1. InCoF6 in R-3, Pb substituting for In, 1 in 4: DFT (LDA) substitution energy 1.79 eV
2. tetragonal ordered Hf₀.₅Ti₀.₅Al in P4/mmm, No. 123, Na at the Hf position, 1 in 8: r2SCAN+SOC (remark: doubtful: it includes the strain energy of another functional's geometry) substitution energy 2.13 eV